Calculated properties

Calculations on a freestanding (100)-oriented tetragonal ZrO₂ (P42/nmc) thin film with a thickness of 3 cation layers (indices in the a, b, c = 3.6, 3.6, 5.2 Å setting, adsorbate-free) with r2SCAN+rVV10 (remark: not checked against measurements; the film left that phase as it relaxed, and what it became depends on the search) yield an excess stress per surface in the direction of the 5.20 Å cell edge (positive values tensile) of 0.30 N/m, an excess stress per surface transverse to the 5.20 Å cell edge (positive values tensile) of 3.51 N/m and an excess shear stress per face along the 5.20 Å cell edge (absolute value) of 0.12 N/m.

Calculations on Coᵢ diffusion in monoclinic HfO₂ (path: the lowest for long-range travel within one plane, charge 0) with GGA-PBEsol (remark: a rival form or path lies close; the supercell may bias an open shell's anisotropy; not checked against measurements) yield a lowest eigenvalue of the saddle-point elastic dipole tensor relative to the orientation-averaged ground state (positive for lattice expansion) of 0.0 eV, a second-largest eigenvalue of the migration dipole tensor P_sad − ⟨Pgs⟩, ground state averaged over its orientations, positive sign for dilation of 14.1 eV and a ΔP_max, largest principal elastic dipole of the transition state after subtracting the orientation-averaged ground-state dipole (positive for dilatation of the crystal) of 17.6 eV.

Calculations on the reaction [C4H7O]* + HfCp(NMe2)3 → NMe2* + [C4H7O]Hf(C5H5)(NMe2)2* (HfCp(NMe2)3 = (cyclopentadienyl)tris(dimethylamido)hafnium) at a full inhibitor layer of butanal (bound by butanal → C4H7O* + ½ H2; 3.8 per nm²), less one molecule per cell, on clean Ru(0001) (1.57 nm² surface unit cell) with optB88-vdW//r2SCAN+rVV10 (remark: not checked against measurements; from a constrained structure, not a true saddle) yield an ETS − E(separated reactants) of 0.01 eV and an activation barrier relative to the adsorbed state of 1.15 eV.

With scalar-relativistic r2SCAN, we obtain for an isolated F⁰–Pt⁰ atom pair (lowest-energy electronic state found) a ΔE from the lowest to the next-lowest electronic configuration found at R = 0.3 Å of 0.65 eV, a ΔE from the lowest to the next-lowest electronic configuration found at R = 0.35 Å of 0.20 eV, a ΔE from the lowest to the next-lowest electronic configuration found at R = 0.4 Å of 0.19 eV, a ΔE from the lowest to the next-lowest electronic configuration found at R = 0.45 Å of 0.09 eV, a ΔE from the lowest to the next-lowest electronic configuration found at R = 1.5 Å of 0.71 eV and a ΔE from the lowest to the next-lowest electronic configuration found at R = 1.6 Å of 0.41 eV.

Calculations on an In atom (bonded to 4 O; to 5 O without the defect; 2.78 Å from the defect) at an O vacancy holding one H (charge +1; as H on metal; the missing O was bonded to 2 In, 1 Ga and 1 Zn; nearest metals In at 2.0 Å, Zn at 2.1 Å, Ga at 2.2 Å, In at 2.8 Å and Zn at 3.2 Å) in amorphous InGaZnO4 with r²SCAN (remark: not checked against measurements; a learned potential made the glass; without the cell's charged background, about 0.2 eV higher per unit of positive charge; with the core hole its sign may differ) yield an initial-state In 1s core-level shift (CLS) from the mean In binding energy in the defect-free film of -0.03 eV and an In 1s BE shift (initial state only, same atom, defective minus pristine) of 0.39 eV.

Calculations on the reaction of F⁻(aq) with the low-k SiOCH model cluster SiF₃-CH₃ that breaks the Si–C bond (associative pathway, 2 additional explicit waters, etchant concentration 1 mol/L) with DLPNO-CCSD(T)/CBS//B3LYP-D4 plus ωB97M-V/SMD solvation (remark: this method missed its lab check; no saddle was found, so a constrained structure stands in for it; in ωB97M-V/SMD it lies below a neighboring minimum, so is no barrier from that side) yield a first transition-state free energy referenced to the reactants at infinite separation (silicon–fluorine bond formation, 25 °C) of 31.8 kJ mol⁻¹.

With r2SCAN + dilute-defect thermodynamics with r2SCAN vibrations, we obtain for a Cu-on-Al antisite (CuAl) in trigonal Cu₂Al₃ [P3̄m1] (1-fold Wyckoff position with site symmetry -3m.) (remark: not checked against measurements) a log10 of the equilibrium defect site fraction (per lattice site) at 400 °C, on-stoichiometry of -2.9, a log10 ceq (per lattice site) at 400 °C, Al-rich by 0.2 at.% of -3.0 and a log10 ceq (per lattice site) at 400 °C, Cu-rich by 0.2 at.% of -2.7.

Calculations on amorphous In-Ga-O (In:Ga = 1:2) containing one interstitial O₂ molecule (at the edge of a void, where it stays an S = 1 O₂ molecule at net charge 0, neither O attached to a metal, electron chemical potential at the CBM, O₂ gas reservoir) with HSE06 (relaxed in HSE06) (remark: a learned potential made the glass; not checked against measurements, and a related check on crystals missed; without dispersion; one site in one model; includes a lasting rearrangement of the glass) yield an energy of formation for charge state -1 of 0.65 eV and an energy of formation for charge state -2 of 0.00 eV.

With DD-r2SCAN, we obtain for a vacancy on the O sublattice (VO) in monoclinic HfZrO₄ [Pc] (ordered alloy, ground-state structure in each charge state) (remark: the supercell may bias an open shell's anisotropy; not checked against measurements) a lowest principal value of the force dipole tensor at defect charge q = +1, Fermi level at the top of the valence band (positive when it dilates the crystal) of -4.4 eV, an intermediate principal component of the defect elastic dipole in charge state +1, Fermi energy at the valence-band maximum, positive for a defect that expands the host of -1.5 eV and a largest eigenvalue of the defect force-dipole tensor at charge +1, with the Fermi level at the valence band edge (positive when the defect expands the lattice) of 1.2 eV.

Calculations on the initial uptake of RuO4 after the inhibitor acetylacetone (enol) (100 Pa; a layer with a one-molecule gap in each cell wherever it stays) on clean Ru(0001) vs. SiOCH modelled as methylated a-SiO₂ with 2.8 Si-CH₃/nm² and 1.4 OH/nm² (precursor supplied at 10 Pa) with transition-state theory on optB88-vdW//r2SCAN+rVV10 (no better than guessing on published processes) (remark: r2SCAN+rVV10 missed its lab check on sticking probabilities; first steps on ideal surfaces, not a film's selectivity; one patch of a glass that a learned potential made; the slab may have a lower form; this approach missed its lab check on selectivity; uptake on Ru(0001) may be too high; uptake on SiOCH may be too low) yield a log10 of the uptake selectivity for Ru(0001) over SiOCH (ratio of rates) at 150 °C of 12.0, a log10 of the uptake selectivity for Ru(0001) over SiOCH (ratio of rates) at 250 °C of 10.5 and a log10 of the uptake selectivity for Ru(0001) over SiOCH (ratio of rates) at 350 °C of 9.5.

With r2SCAN with spin–orbit coupling + Boltzmann transport with a constant mean free path, we obtain for orthorhombic Mo₂CoB₂ [Immm] (r2SCAN-relaxed structure, a < b < c) (remark: the same calculation in r2SCAN missed its lab check) a normal Hall coefficient at 295 K (low field along a, negative for n-type conduction) of 0.748 ×10⁻¹⁰ m³/C, a normal Hall coefficient at 295 K (low field along b, negative for n-type conduction) of -0.407 ×10⁻¹⁰ m³/C, a low-field ordinary RH (295 K, H ∥ c) of 1.88 ×10⁻¹⁰ m³/C and a direction-averaged ordinary low-field Hall coefficient RH at 295 K (negative for electrons) of 0.741 ×10⁻¹⁰ m³/C.

With r2SCAN-D4//PBE0-D3(BJ), we obtain for the gas-phase reaction [W(NH2)5]2 → 2 W(NH2)5 (remark: not checked against measurements; a ground state's spin is unsure) a ΔH_diss(298 K) of 59.7 kJ mol⁻¹.

Calculations on a complex of Mg on the Si site and a vacancy on the O sublattice (MgSi–VO) in α-quartz SiO₂ [P3₂21] (charge -1, spin 1/2, about C1 symmetry, nucleus: Si with 3 O at 1.61 to 1.62 Å, with the most spin) with PBEsol on HSE06 geometries yield a site spin magnetisation (Voronoi-cell integration) of 0.622 electrons.

Calculations on an O atom (bonded to 2 In, 1 Ga and 1 Zn at 1.94 to 2.25 Å) in amorphous indium gallium zinc oxide with an atomic ratio of In:Ga:Zn = 2:1:1 (sample 6, generated by quenching, no defect introduced) with r2SCAN with semicore states (remark: such values missed their lab check; a learned potential made the glass; the sign means little, as η is near 1) yield a ¹⁷O quadrupolar coupling constant C_Q of 1.98 MHz.

With transition-state theory on optB88-vdW//r2SCAN+rVV10, we obtain for the reaction Mo(cht)(CO)3 → Mo(cht)(CO)2* + CO (Mo(cht)(CO)3 = tricarbonyl(cycloheptatriene)molybdenum) at a full inhibitor layer of ethanol (bound by EtOH + OH* → C2H5O* + H2O; 5.4 per nm²), less one molecule per cell, on a-Al₂O₃ with a surface OH coverage of 7.2 per nm² (10 Pa gas pressure, 1.11 nm² cell) (remark: not checked against measurements; from a constrained structure, not a true saddle; one patch of a glass that a learned potential made; the slab has a lower form; with estimated vibrations) a decadic logarithm of the rate coefficient in s⁻¹ for reaction out of the adsorbed state at 250 °C of -19.9.

With a collision-limit estimate on PBE0-D3(BJ), we obtain for the gas-phase reaction RhCl2 → RhCl + Cl (remark: not checked against measurements; spin-orbit coupling is treated only roughly) a log10 of the upper-bound first-order rate constant (s⁻¹) in the high-pressure limit at 200 °C of -18.5, a log10 of the upper-bound first-order rate constant (s⁻¹) in the high-pressure limit at 300 °C of -12.4 and a log10 of the upper-bound first-order rate constant (s⁻¹) in the high-pressure limit at 400 °C of -8.1.